## Mg₆O₇ (P4/mmm, #123)
r²SCAN results
calculated density: 3.43 g/cc
cohesive energy of the solid: 4.89 eV/atom

## Hf3Os2InBi (I4/mmm)
r²SCAN results
calculated density: 14.24 g/cc
energy relative to the most stable decomposition products: 42 meV per atom
cohesive energy of the solid: 6.23 eV/atom
electronic density of states at the Fermi level N(EF): 0.23 per eV per atom

## Mg₃SiTe (R3̄m, #166)
r²SCAN+rVV10 results
calculated density: 2.95 g/cc
energy relative to the most stable decomposition products: 36 meV per atom
cohesive energy of the solid: 3.05 eV/atom

## As₂CaIn₂ (P6₃/mmc, #194)
r²SCAN+rVV10 results
calculated density: 5.26 g/cc
energy relative to the most stable decomposition products: -53 meV per atom
cohesive energy of the solid: 3.49 eV/atom

## O₃Sc₂ (R3̄c, #167)
r²SCAN results
calculated density: 3.92 g/cc
energy relative to the most stable decomposition products: 37 meV per atom
cohesive energy of the solid: 7.14 eV/atom
measured: O3Sc2 (Ia-3): density = 3.86 g/cm³ (calculated theoretical (pore-free) density), cohesive energy = 7.07 eV per atom (heats of formation)

## Lu₂N₈Sc₄W (C2/m, #12)
DFT-LDA results
calculated density: 7.71 g/cc
energy relative to the most stable decomposition products: 77 meV per atom

## ordered Sn₀.₅Ge₀.₅Te (P2₁/c, #14)
r²SCAN+rVV10 results
calculated density: 6.12 g/cc
energy relative to the most stable decomposition products: 39 meV per atom
cohesive energy of the solid: 3.27 eV/atom

## B₂GeOs₄ReTa₂ (P4/mbm, #127)
r²SCAN results
calculated density: 17.84 g/cc
cohesive energy of the solid: 7.60 eV/atom
electronic density of states at the Fermi level N(EF): 0.401 per eV per atom

## KSc4O2N3 (R-3m)
r²SCAN+rVV10 results
calculated density: 4.00 g/cc
energy relative to the most stable decomposition products: 2 meV per atom
cohesive energy of the solid: 6.37 eV/atom

## B₄Ir₄Lu (P4₂/nmc, #137)
r²SCAN results
calculated density: 15.44 g/cc
energy relative to the most stable decomposition products: 54 meV per atom
cohesive energy of the solid: 6.92 eV/atom
electronic density of states at the Fermi level N(EF): 0.37 per eV per atom

## NiO₃Pt (R3̄, #148)
r²SCAN+U results
calculated density: 9.47 g/cc
energy relative to the most stable decomposition products: 10 meV per atom

## Ag₄Bi₄Ca₄ClGe₄H₃O₃Se₁₄ (P1̄, #2)
r²SCAN+rVV10 results
calculated density: 6.04 g/cc
energy relative to the most stable decomposition products: 70 meV per atom
cohesive energy of the solid: 3.69 eV/atom

## STl₂ (Fd3̄m, #227)
r²SCAN+rVV10 results
calculated density: 8.12 g/cc
energy relative to the most stable decomposition products: 13 meV per atom
cohesive energy of the solid: 3.00 eV/atom
measured: STl2 (R-3): density = 8.5 g/cm³, cohesive energy = 2.52 eV per atom (heats of formation)

## CoGaPtTi (F4̄3m, #216)
r²SCAN results
calculated density: 11.03 g/cc
energy relative to the most stable decomposition products: -20 meV per atom
cohesive energy of the solid: 5.21 eV/atom
electronic density of states at the Fermi level N(EF): 0.18 per eV per atom

## GeHfO₄ (I4₁/amd, #141)
r²SCAN results
calculated density: 7.52 g/cc
energy relative to the most stable decomposition products: 24 meV per atom
cohesive energy of the solid: 6.40 eV/atom

## Ag₂RbSe₂ (P3̄m1, #164)
r²SCAN results
calculated density: 5.57 g/cc
energy relative to the most stable decomposition products: 81 meV per atom
electronic density of states at the Fermi level N(EF): 0.74 per eV per atom